Simulation summary

Formula; Space group; Case; Functional; Result
Cr3Li2SbO8; P6_3mc, #186; -; r²SCAN+DMFT at 600 K with no U on the anions, paramagnetic, at long wavelengths; n(ω→0) from DMFT 2.187
BiCuBa; P6_3/mmc, #194; -; r²SCAN+rVV10; "shear modulus G 30 GPa; elastic modulus 73 GPa"
Ag2GeTe2Se; Imm2, #44; -; r²SCAN+rVV10; net magnetization 0.00 μB per atom
Nb3Au; Pm-3n; (221) surface; DFT (r2SCAN); work function 3.94 eV